First-principles data

We ran rev-vdW-DF2 on (CH3)2NNH2* → N(CH3)2* + NH2* on CO/Mo(110) (CO precoverage = 10.7 nm⁻²) (surface cell area 1.12 nm²) (remark: this method missed its lab check on clean surfaces' barriers; any barrier to entering the layer is left out) and found that its energy of the activated complex relative to the reactant in the gas phase is -0.16 eV.
We ran r2SCAN+rVV10//rev-vdW-DF2 on the reaction Rh(EtCp)(cod)* → Rh(cod)* + (EtCp)* on Rh(211) precovered with 7.9 O per nm² (1.78 nm² cell, cod: 1,5-cyclooctadiene) (remark: the same calculation in rev-vdW-DF2 missed its lab check on clean surfaces' barriers; any barrier to entering the layer is left out; the slab's lower magnetic state isn't used) and found that its energy of the activated complex relative to the reactant in the gas phase is -0.92 eV.
We ran optB88-vdW//rev-vdW-DF2 on the reaction Ir(cod)(Cp)* → Ir(cyclo[CCHCHCHCH])(cod)* + H* on Ir(111) precovered with 1.2 (Cp) per nm² (1.61 nm² cell, cod: 1,5-cyclooctadiene) (remark: the same calculation in rev-vdW-DF2 missed its lab check on clean surfaces' barriers; any barrier to entering the layer is left out) and found that its energy of the activated complex relative to the reactant in the gas phase is -0.90 eV.
When the reaction AlH3(N(CH3)3)* → AlH2(N(CH3)3)* + H* on Al-terminated θ-CuAl2(001) precovered with 2.2 hfac per nm² (1.83 nm² cell, hfac: hexafluoroacetylacetonate) is calculated with RPBE//rev-vdW-DF2 (remark: the layer has a lower arrangement that the search missed; counts from the reactant's rearranged layer; the top may be too high, as its layer is in a higher form than the reactant's; the search may have missed a lower arrangement of the layer), the energy of the activated complex relative to the reactant in the gas phase is 0.06 eV.
When the reaction AlH3(N(CH3)3)* → AlH2(N(CH3)3)* + H* on Al/Rh-terminated RhAl(110) precovered with 15.8 Al per nm² (1.01 nm² cell) is calculated with RPBE//rev-vdW-DF2 (remark: the barrier may be too high, as the path starts above the reactants' lowest state; the surface itself rearranges), the energy of the activated complex relative to the reactant in the gas phase is 0.05 eV and the TS energy shift, covered minus clean surface, gas-referenced is 2.23 eV.
We ran r2SCAN+rVV10//rev-vdW-DF2 on the Si3H8* → SiH3SiH2SiH2* + H* step on a NiSi(111) slab with Ni/Si termination and 1.9 Me-amd per nm² already adsorbed (1.54 nm² cell, Me-amd: N,N'-dimethylacetamidinate) (remark: the same calculation in rev-vdW-DF2 missed its lab check on clean surfaces' barriers; the layer rearranges into a higher form than its reference, and a lower one may exist; the search may have missed a lower arrangement of the layer; the saddle is mainly another motion than the bond's breaking; a reactant or product has no intact minimum) and found that its energy of the activated complex relative to the reactant in the gas phase is -0.07 eV.
When *RuO4 → *RuO3 + *O on CO*-precovered Ru(10-15), 8.9 CO* nm⁻² (surface cell area 1.35 nm²) is calculated with RPBE//rev-vdW-DF2 (remark: the barrier may be too high, as the path starts above the reactants' lowest state; the layer rearranges into a higher form than its reference, and a lower one may exist; the search may have missed a lower arrangement of the layer; the saddle is mainly another motion than the bond's breaking), the energy of the activated complex relative to the reactant in the gas phase is -0.22 eV and the TS energy shift, covered minus clean surface, gas-referenced is 4.35 eV.
We ran r2SCAN+rVV10//rev-vdW-DF2 on the reaction SiH3N(CH3)2* → N(CH3)2* + SiH3* on Si-terminated tetragonal WSi2(112) precovered with 18.5 W per nm² (surface cell area 1.24 nm²) (remark: the same calculation in rev-vdW-DF2 missed its lab check on clean surfaces' barriers; the barrier may be too high, as the path starts above the reactants' lowest state; the layer is metastable; further bonds break past the saddle) and found that its energy of the activated complex relative to the reactant in the gas phase is -3.37 eV.
When dissociation of adsorbed Ti(CH3)Cl3 into Ti(CH2)Cl3* and H* on Si-terminated TiSi2(111) (C54 structure) bearing 17.6 H atoms per nm² (surface cell area 1.36 nm²) is calculated with rev-vdW-DF2 (remark: this method missed its lab check on clean surfaces' barriers; the layer has a lower arrangement that the search missed; the surface itself rearranges; the layer rearranges into a higher form than its reference, and a lower one may exist; the search may have missed a lower arrangement of the layer; may include a further rebuilding of the surface), the energy of the activated complex relative to the reactant in the gas phase is 0.74 eV.
We ran RPBE//rev-vdW-DF2 on H loss from SiH3Cl* to give SiH2Cl* and H* on the Si-terminated (112) facet of tetragonal-phase MoSi2 already carrying 16.9 F adatoms per nm² (surface cell area 1.24 nm²) (remark: the layer has a lower arrangement that the search missed; the surface itself rearranges; the layer rearranges into a higher form than its reference, and a lower one may exist; may include a further rebuilding of the surface) and found that its energy of the activated complex relative to the reactant in the gas phase is 2.67 eV.
When the reaction AlH3(N(CH3)3)* → AlH3* + N(CH3)3* on Al-terminated Al3Ta(110) precovered with 15.1 F per nm² (surface cell area 1.4 nm²) is calculated with r2SCAN+rVV10//rev-vdW-DF2 (remark: the same calculation in rev-vdW-DF2 missed its lab check on clean surfaces' barriers; the layer has a lower arrangement that the search missed; the surface itself rearranges; counts from the reactant's rearranged layer; the top may be too high, as its layer is in a higher form than the reactant's; the search may have missed a lower arrangement of the layer; may include a further rebuilding of the surface; any barrier to entering the layer is left out; only an estimate, as no saddle converged), the energy of the activated complex relative to the reactant in the gas phase is -0.68 eV.
We ran RPBE//rev-vdW-DF2 on Br loss from adsorbed ScBr3 to give ScBr2* and Br* on Al/Sc-terminated Al3Sc(111) with 16.4 atoms/nm² of predeposited Al (surface cell area 1.16 nm²) (remark: the barrier may be too high, as the path starts above the reactants' lowest state) and found that its energy of the activated complex relative to the reactant in the gas phase is -0.91 eV and its TS energy shift, covered minus clean surface, gas-referenced is 0.31 eV.
We ran RPBE//rev-vdW-DF2 on HI dissociation (HI* → H* + I*) on Al/Co-terminated CoAl(110) carrying 3.3 preadsorbed I per square nanometre (surface cell area 0.91 nm²) (remark: any barrier to entering the layer is left out; the saddle is mainly another motion than the bond's breaking) and found that its energy of the activated complex relative to the reactant in the gas phase is -0.11 eV.
When the reaction AlH3(N(CH3)3)* → AlH3* + N(CH3)3* on Al/Ni-terminated NiAl(110) precovered with 2.4 dmap per nm² (1.64 nm² cell, dmap: 1-dimethylamino-2-propoxide) is calculated with optB88-vdW//rev-vdW-DF2 (remark: the same calculation in rev-vdW-DF2 missed its lab check on clean surfaces' barriers; the layer has a lower arrangement that the search missed; the barrier may be far too high, as the path may not begin at the reactant's lowest pose; any barrier to entering the layer is left out), the energy of the activated complex relative to the reactant in the gas phase is -0.80 eV.
When SiCl4* scission to SiCl3* + Cl* over Ni-terminated δ-phase Ni2Si (100) (lattice axes b < a < c) carrying 2.9 preadsorbed PF3 per nm² (surface cell area 1.05 nm²) is calculated with optB88-vdW//rev-vdW-DF2 (remark: the same calculation in rev-vdW-DF2 missed its lab check on clean surfaces' barriers; the layer rearranges into a higher form than its reference, and a lower one may exist; any barrier to entering the layer is left out; the saddle is mainly another motion than the bond's breaking), the energy of the activated complex relative to the reactant in the gas phase is -0.35 eV.
When the surface reaction MoOCl4_ad → MoOCl3_ad + Cl_ad on Si-terminated Mo3Si(110) in the presence of 17.7 coadsorbed Mo per nm² (surface cell area 1.35 nm²) is calculated with r2SCAN+rVV10//rev-vdW-DF2 (remark: the same calculation in rev-vdW-DF2 missed its lab check on clean surfaces' barriers), the energy of the activated complex relative to the reactant in the gas phase is -8.37 eV and the TS energy shift, covered minus clean surface, gas-referenced is -4.76 eV.
We ran optB88-vdW//rev-vdW-DF2 on the SiBrI3* → SiI3* + Br* step on ZrSi2(021) with Si termination and axes c < a < b (remark: the same calculation in rev-vdW-DF2 missed its lab check; the surface itself rearranges; only an estimate, as no saddle converged) and found that its energy of the activated complex relative to the reactant in the gas phase is -0.87 eV.
When the reaction Si3H8* → SiH3SiHSiH3* + H* on Ru/Si-terminated CsCl-type RuSi(110) precovered with 12.3 O per nm² (0.97 nm² cell) is calculated with r2SCAN+rVV10//rev-vdW-DF2 (remark: the same calculation in rev-vdW-DF2 missed its lab check on clean surfaces' barriers; the layer has a lower arrangement that the search missed; the barrier may be too high, as the path starts above the reactants' lowest state; the surface itself rearranges; counts from the reactant's rearranged layer; the top may be too high, as its layer is in a higher form than the reactant's; the search may have missed a lower arrangement of the layer; may include a further rebuilding of the surface; a lower path, on which other bonds change too, may exist; any barrier to entering the layer is left out), the energy of the activated complex relative to the reactant in the gas phase is 0.05 eV.
We ran RPBE//rev-vdW-DF2 on dissociation of adsorbed CoCl2 into CoCl* and Cl* on the Co/Si-terminated (100) surface of CoSi at a Cl precoverage of 8.5 nm⁻² (surface cell area 1.17 nm²) (remark: the barrier may be too high, as the path starts above the reactants' lowest state; the surface itself rearranges; the layer rearranges into a higher form than its reference, and a lower one may exist; any barrier to entering the layer is left out; only an estimate, as no saddle converged) and found that its energy of the activated complex relative to the reactant in the gas phase is 2.32 eV.
We ran optB88-vdW//rev-vdW-DF2 on the reaction Si3H8* → SiH3SiH2* + SiH3* on Si-terminated NbSi2(10-12) precovered with 7.8 CH3 per nm² (1.53 nm² cell) (remark: the same calculation in rev-vdW-DF2 missed its lab check on clean surfaces' barriers; the saddle has no imaginary mode on a rigid slab; the surface itself rearranges; the layer rearranges into a higher form than its reference, and a lower one may exist; may include a further rebuilding of the surface; further bonds break past the saddle) and found that its energy of the activated complex relative to the reactant in the gas phase is 0.83 eV.
When the splitting of adsorbed RuF5 into adsorbed RuF4 and one fluorine adatom on Al-terminated RuAl(100) with aluminum predeposited at an areal density of 14.9 atoms/nm² (surface cell area 1.07 nm²) is calculated with r2SCAN+rVV10//rev-vdW-DF2 (remark: the same calculation in rev-vdW-DF2 missed its lab check on clean surfaces' barriers; the surface itself rearranges; the layer is metastable; further bonds break past the saddle), the energy of the activated complex relative to the reactant in the gas phase is -7.95 eV and the TS energy shift, covered minus clean surface, gas-referenced is 0.54 eV.
We ran RPBE//rev-vdW-DF2 on the dissociation of adsorbed Ta(CH3)3Cl2 into adsorbed Ta(CH3)2Cl2 and CH3 on Si-terminated TaSi2(10-12) with 7.9 preadsorbed Cl atoms per nm² (surface cell area 1.53 nm²) (remark: the surface itself rearranges; counts from the reactant's rearranged layer; the top may be too high, as its layer is in a higher form than the reactant's; may include a further rebuilding of the surface; DFT didn't follow the whole path) and found that its energy of the activated complex relative to the reactant in the gas phase is 1.75 eV.